## baddeleyite-type HfO2, complex of fluorine substituting for oxygen and zirconium substituting for hafnium (F(O)–Zr(Hf)), q = +1, 3-fold coordinated O site, host O–Hf bond lengths 2.04–2.14 Å
DFT-r2SCAN results
Bader charge of one O atom 3.1 Å from the defect center (lower value of the 2 types at that distance): -1.35 e
Bader charge of one O atom 3.1 Å from the defect center (higher value of the 2 types at that distance): -1.29 e
average net Bader charge of 2 oxygen atoms at a distance of 3.2 Å from the defect centre: -1.35 e
Q_O (Bader, single atom at r = 3.6 Å from the defect centre): -1.29 e
average net Bader charge of 2 oxygen atoms at a distance of 3.7 Å from the defect centre: -1.33 e
Q_O (Bader, single atom at r = 3.9 Å from the defect centre): -1.35 e

## 4H-SiC (P6_3mc, No. 186), complex of aluminum substituting for silicon and a carbon monovacancy (Al(Si)–V(C)), 4H polytype, charge -1, on the C site with 4 Si at 1.88 to 1.90 Å and the Si site with 4 C at 1.88 to 1.89 Å, atom: C with 3 Si at 1.84 to 1.86 Å and 1 Al at 1.97 Å, 2.0 Å from the defect
r²SCAN ΔSCF results
remark: such values missed their lab check; the ground state's spin is unsure
C 1s XPS chemical shift vs. the equivalent site in the defect-free crystal: -0.99 eV
ΔEB(C 1s) relative to the perfect-crystal C site average: -1.01 eV
initial-state component of the carbon 1s XPS chemical shift, referenced to the same crystallographic site in the defect-free host: -0.93 eV
final-state contribution to the C 1s core-level shift relative to the same site in the perfect crystal: -0.06 eV

## aqueous oxidation of the Si-As bond of SiF3-AsH2 (a cluster model of arsenic-doped silicon) by HO2⁻, 3 additional explicit water molecules, 1 M etchant, stepwise oxidation, alternative to the lowest pathway found
r²SCAN-D4/SMD//B3LYP-D4 results
remark: this method missed its lab check; rough, as a constrained structure stands in for a saddle
overall free-energy barrier ΔG‡ (25 °C, largest climb from the reactants or any earlier minimum): 45.3 kJ/mol

## CH3CHI/Ir(111) precovered with hfac at a density of 1.9 nm⁻², 1.61 nm² cell, hfac: hexafluoroacetylacetonate
rev-vdW-DF2 results
shortest C–Ir bond length between adsorbate and surface: 2.06 Å
shortest I–Ir bond length between adsorbate and surface: 2.65 Å
C–H bond distance in the adsorbate: 1.10 Å
intramolecular C–C bond length of the adsorbed species: 1.51 Å
C–I bond distance in the adsorbate: 2.30 Å

## SnO2 (bulk) (P42/mnm), etch reaction SnO2(s) + 4 CH3SH(g) → Sn(SCH3)4(g) + 2 H2O(g)
HSE06-D3(BJ)//r²SCAN+rVV10 results
remark: only r2SCAN+rVV10 has a lab check's verdict
overall reaction energy, normalized per atom removed: -0.06 eV

## gaseous SiF3(hmds)⁻, doublet, anion of: (bis(trimethylsilyl)amino)trifluorosilane
ωB97X-D3(BJ) results
remark: the ion is at best metastable
maximum Hirshfeld spin population on a single F atom: 0.11
Hirshfeld spin population on the bis(trimethylsilyl)amido ligand: 0.11

## transition state for the gas-phase protolysis reaction WCl4F2 + HF → WCl3F3 + HCl, singlet PES
ωB97X-D3(BJ) results
unsigned imaginary frequency νi: 463 1/cm
total Hirshfeld charge of the reactant 1 fragment: 0.05 e

## C substituting for Si at the coherent interface of C54 TiSi2(001) with O-terminated α-quartz SiO2(0001), one solute atom per 0.59 nm², matched at 1:1 surface cells, rotated by 0.1°, SiO2 strained by -2.9% and -3.4%, with a the shortest axis and c the longest
DFT-r2SCAN results
remark: not checked against measurements; an idealized interface, with no sites tried inside the SiO2; the host has moments that may be an artifact; the conductor would break within itself first; the fracture surfaces are metastable; the bare oxygen-rich face may have a lower form
free-surface segregation energy from its most stable form, off the lattice sites beside an empty Si site, in bulk TiSi2 (negative if bound) (solute on the TiSi2 fracture surface): -3.12 eV

## InP (F-43m) with Hg on 6.25% of the In sites (1.2×10²¹ cm⁻³), periodic array of neutral dopants, at the undoped r2SCAN+rVV10 lattice, no spin-orbit coupling
DFT-r2SCAN results
remark: not checked against measurements
dopant-induced VB edge shift (host-core reference): 0.182 eV
spectral weight retained by the valence band edge: 93 %
Hg character of the VBM: 5.6 %
doping-induced conduction band edge shift (aligned at the host cores): 0.056 eV
CBM spectral weight: 100 %
Hg contribution to the conduction band minimum: 2.2 %

## LiF(100), ligand transfer F* + SiBr(CH3)3 → Br* + SiF(CH3)3, which hands Br to a top Li atom (originally bonded to 5 F), 1.18 nm² cell
ωB97M-V//r²SCAN+rVV10 results
remark: r2SCAN+rVV10 missed its lab check on barriers
intrinsic barrier from the adsorbed state: 1.31 eV
relative energy of the transition state, with the separated reactants as zero: 0.99 eV
transition-state energy relative to the adsorbed products: 0.74 eV

## hydroxylated α-Al2O3(0001), with 15.3 bridging OH per nm², reaction O-H* + Ti(C5Me5)(OMe)3 → O-Ti(C5Me5)(OMe)2* + MeOH (first ligand exchange), 1.37 nm² cell
transition-state theory on HSE06-D3(BJ)//r²SCAN+rVV10 results
remark: r2SCAN+rVV10 missed its lab check on barriers
log10 of the rate constant (s⁻¹) for reaction from the adsorbed state at 100 °C: -3.8
log10 of the rate constant (s⁻¹) for reaction from the adsorbed state at 200 °C: -0.3
log10 of the rate constant (s⁻¹) for reaction from the adsorbed state at 300 °C: 1.9
log10 of the rate constant (s⁻¹) for reaction from the adsorbed state at 400 °C: 3.5

## a-InGaO (In:Ga = 1:2), O atom (neighbours Ga at 1.75 Å (which has 3 O), In at 2.15 Å (5 O), In at 2.26 Å (7 O); 2.79 Å from the defect) at an O vacancy (charge +2; the missing O was bonded to 2 Ga; nearest metals Ga at 2.2 Å, Ga at 2.7 Å, Ga at 2.9 Å, In at 3.4 Å and In at 3.5 Å)
DFT-r2SCAN results
remark: not checked against measurements; a learned potential made the glass; without the cell's charged background, about 0.2 eV higher per unit of positive charge; with the core hole its sign may differ
initial-state O 1s binding energy relative to the average for oxygen in the defect-free film: 0.44 eV
initial-state O 1s core-level shift (CLS) from the same atom's binding energy in the pristine structure: 0.78 eV

## Si(100)-(2×1) with two H atoms per dimer, one at each end, C atom (in C9H17N2Zr; bonded to 3 H and N; one of 4 alike) of the adsorbed product of the step Si-H* + ZrCp(NMe2)3 → Si-Zr(C5H5)(NMe2)2* + HNMe2, coverage 0.85 × 10¹⁴ cm⁻²
r²SCAN ΔSCF on r²SCAN+rVV10 geometries results
remark: its lab check passed, but had no case like this; the product may have lower forms
C 1s binding energy (referenced to the vacuum level of the adsorbate-free surface, calibrated to one measured line): 290.56 eV

## Cl2 adsorbed on GaN(0001) with OH on 3/4 of the top Ga atoms and H2O on the remaining 1/4, non-dissociative adsorption, θ = 0.95 nm⁻²
r²SCAN+rVV10 results
remark: the slab has an unscreened polarization field; the surface is metastable, as it has a lower form
shortest bond from adsorbate Cl to surface O: 2.31 Å
shortest O-H···Cl hydrogen bond length, from surface H to acceptor Cl: 2.29 Å
largest Δd(Cl-Cl) on adsorption: 0.083 Å

## HI* to H* + I* step over Al-terminated D023 ZrAl3(110)
r²SCAN+rVV10//rev-vdW-DF2 results
remark: the same calculation in rev-vdW-DF2 missed its lab check
Ea from the adsorbed reactant: 0.00 eV
saddle-point energy with respect to the gaseous reactant: -0.35 eV

## hydroxylated (111)-oriented slab of bixbyite In2O3 with 3.4 bridged OH groups per nm², surface O atom (bonded to H and In, and to Al of the adsorbate; 0.8 Å above the adsorbate-free surface's top heavy atom) beside the adsorbed product of the step O-H* + AlCl3 → O-AlCl2* + HCl, coverage 0.56 × 10¹⁴ cm⁻²
PBEsol ΔSCF on r²SCAN+rVV10 geometries results
remark: its lab check passed, but had no case like this; the product may have lower forms
O 1s binding energy (referenced to the vacuum level of the adsorbate-free surface, calibrated to one measured line): 536.61 eV
binding energy offset of the oxygen 1s photoemission peak from the substrate's own peak: 2.55 eV

## single-layer CuYP2S6 with the CuInP2S6 structure, whole-cell coherent switching, frozen lattice
DFT-r2SCAN results
remark: not checked against measurements
uniform polarization reversal barrier: 168.33 meV per 10-atom cell

## Si-Si bond cleavage in Si(SiH3)F2-SiH3 (a cluster model of silicon) by OH⁻ in aqueous solution, 6 extra explicit H2O, [etchant] = 1 M, associative pathway
PBE0-D3(BJ)/SMD//B3LYP-D4 results
remark: this method missed its lab check; the change with temperature is unreliable; the vibrations don't confirm a saddle
log10 of the Eyring rate constant per bond (s⁻¹) at 80 °C and 1 M etchant: 7.3

## additional Rh atom in phosphosilicate glass (PSG) containing one P atom for every eight Si atoms, net charge +3, mean of per-cell minimum-energy sites
DFT-r2SCAN results
remark: this method missed its lab check; the glass is a bond-switching model
nearest-neighbour distance from Rh: 1.85 Å

## Mo(110) (clean), band of the antisymmetric C-H stretch of CH3 bonded to In and Mo (one mode per cell) at the reacting site after the step InMe3 → InMe2* + Me*, lateral cell size 1.1 nm²
r²SCAN+rVV10 results
remark: such values missed their lab check in r2SCAN+rVV10; the product may have lower forms
harmonic frequency: 3103 1/cm
anharmonic frequency (Morse estimate): 2971 1/cm
harmonic vibrational frequency upon H-to-D isotopic substitution: 2300 1/cm

## the gas-phase protolysis TaH3Cp2 + PH3 → TaH3(PH2)Cp + CpH
ωB97X-D3(BJ) results
length of the reacting Ta–C bond in the first reactant: 2.38 Å
Mayer bond order of the reacting Ta-C bond in the first reactant: 2.00
Ta partial charge in the first reactant (Hirshfeld scheme): 0.25 e
length of the reacting H–P bond in the second reactant: 1.42 Å
second-reactant Mayer bond order for the H–P bond that undergoes reaction: 0.98

## MgO (Fm-3m, No. 225), complex of boron substituting for magnesium and titanium substituting for magnesium (B(Mg)–Ti(Mg)), charge +1, spin 1, about C1 symmetry, nucleus: O with 1 B at 1.39 Å, 3 Mg at 2.11 to 2.26 Å and 1 Ti at 2.25 Å, 2.25 Å from the atom with the most spin
r²SCAN on HSE06 geometries results
nuclear quadrupole coupling constant of ¹⁷O: -3.73 MHz
Voronoi spin population of the atom: 0.055 electrons

## amorphous In-Ga-Zn-O (In:Ga:Zn = 1:2:1), O atom (bonded to 2 In, 1 Ga and 1 Zn; to 2 In and 1 Ga without the defect; 2.66 Å from the defect) at interstitial H (charge -1; as H on metal; nearest metals Zn at 1.7 Å, Ga at 1.9 Å, Zn at 2.4 Å, Ga at 2.5 Å and In at 3.4 Å)
DFT-r2SCAN results
remark: not checked against measurements; a learned potential made the glass; usually not the lowest form at this charge; without the cell's charged background, about 0.2 eV higher per unit of positive charge; with the core hole its sign may differ
initial-state O 1s binding energy relative to the average for oxygen in the defect-free film: 0.18 eV
initial-state O 1s core-level shift (CLS) from the same atom's binding energy in the pristine structure: 0.22 eV

## (101) surface of α-cristobalite SiO2 with 4.9 Q³ silanols/nm², band of the antisymmetric deformation of CH3 bonded to C (2 modes per cell) at the reacting site after the step O-H* + SiMe3(OEt) → O-SiMe2(OEt)* + CH4, lateral cell size 1.6 nm²
r²SCAN+rVV10 results
remark: such values missed their lab check in r2SCAN+rVV10; the product may have lower forms
intensity-weighted band center in the harmonic approximation: 1477 1/cm
harmonic vibrational frequency upon H-to-D isotopic substitution: 1061 1/cm

## O_i close to the Si(001)–HfO2 boundary, 0.7 Å into the Si from interface 1, the upper (001) face of Si against HfO2, bonded to 2 Si at charge 0, bonded to 1 Hf + 2 Si at charge -2
DFT-HSE06 results
remark: one site in one model; one charge is only metastable; not converged with the cell's size; this method missed its lab check; includes rebonding
mass-weighted displacement ΔQ between charge states 0 and -1: 16.1 amu^½ Å

## reaction Ru(PhEt)(chd)(g) + 28 H2O(g) → Ru(s) + 14 CO2(g) + 37 H2(g), PhEt: ethylbenzene, chd: 1,3-cyclohexadiene
optB88-vdW//rev-vdW-DF2 results
remark: this method missed its lab check, putting depositions too far uphill
E_elec(products) − E_elec(reactants): 11.40 eV
ΔG_rxn (200 °C, each gas at 1 bar): -6.45 eV
ΔG_rxn (300 °C, each gas at 1 bar): -8.80 eV
ΔG_rxn (400 °C, each gas at 1 bar): -11.26 eV

## Ge (Fd-3m, No. 227), Cl on an interstitial site at the Shockley partial with a 90° angle between Burgers vector and dislocation line, Burgers vector 1/6⟨112⟩, line along ⟨110⟩, glide plane (111), core structure: glide set, with the single-period reconstruction, one defect per 16.1 Å of line
DFT-r2SCAN results
remark: this method missed its lab check in Si; the clean core has a lower form, which was corrected for; the core shifts or is rebuilt, so it depends on the defects' spacing; may include the metastable core's own relaxation
binding energy to the dislocation in charge state +1 (positive = attractive): 1.45 eV

## an extra S atom in amorphous Ti37Al27C36, in one cell, at the highest saddle of the easiest endless path, with nearby atoms Al 2.23, Al 2.33, Al 2.36, Ti 2.39, Ti 2.66 Å away
DFT-r2SCAN results
remark: a learned potential made the glass; no mode is imaginary here, as the unstable one also moves the host
lowest of the three S vibrational frequencies with host atoms fixed: 149 1/cm
frequency of the second-lowest of the three sulfur vibrational modes with the host held fixed: 279 1/cm
S vibrational frequency (frozen host, highest of three modes): 369 1/cm

## BaTiO3–BaZrO3 perovskite superlattice with (110) orientation, alternating 3 and 1 cation planes, zero stress
DFT-PBEsol results
remark: not checked against measurements
energy with respect to 0.75 BaTiO3 + 0.25 BaZrO3 in their perovskite phases: 18.4 meV per formula unit

## bare In0.5Ga0.5As(110), surface Ga atom (bonded to 3 As, and to N of the adsorbate; 0.5 Å below the adsorbate-free surface's top heavy atom) beside intact adsorbed pyridine, coverage 0.69 per nm²
r²SCAN on r²SCAN+rVV10 geometries results
remark: the alloy is an ordered stand-in
net Bader charge of the gallium atom in the ground state: 0.84 e
Bader charge on Ga in the core-hole state, including the charge of the hole: 0.81 e

## Si28B6P4O75 glass (a borophosphosilicate with Si, B and P in the atomic proportions 14:3:2), reaction B-O + HBr → B-Br + H-O of one molecule with one B-O bond, lowest-lying among such bonds considered
rev-vdW-DF2 on r²SCAN+rVV10 geometries results
remark: barely checked against measurements; the glass is a bond-switching model; probably about 0.2 eV too low, to judge by coupled cluster on molecules; the attacked bond doesn't fully break
energy of the activated complex relative to the free gas and the bare glass: 0.70 eV

## amorphous-phase Si2N2O, reaction Si-O + H2S → Si-SH + H-O of one molecule with one Si-O bond, one representative site, d(Si–O) = 1.64 Å, ∠Si–O–Si = 133°, attacked Si bound to 1 O + 3 N, leaving O to 2 Si
PBE0-D3(BJ) on r²SCAN+rVV10 geometries results
remark: the same calculation in r2SCAN+rVV10 missed its lab check on reaction energies; a learned potential made the glass; the attacked bond doesn't fully break
E(product) − E(empty glass) − E(free molecule): 2.03 eV